Computed values

cassiterite (O2Sn), indium incorporated on the tin sublattice, charge 0, spin 1/2, about Cs symmetry, nucleus: Sn with 6 O at 2.06 to 2.08 Å, 4.78 Å from the atom with the most spin, mean of 2 alike by HSE06 (remark: the isotropic part lacks core polarization) → a_iso(¹¹⁹Sn) 17.1 MHz, anisotropic ¹¹⁹Sn hyperfine coupling constant b (A∥ = a + 2b) -0.86 MHz